Simulation summary

compound & space group & functional & remark & E_mix (ref. Rb2MnHgF6 and Cs2MnHgF6, both Fm-3m) [meV per atom] \\
\hline
CsRbMnHgF6 & F-43m & GGA-PBEsol & doubtful: the cell and its end members may not have kept one structure & 0.984 \\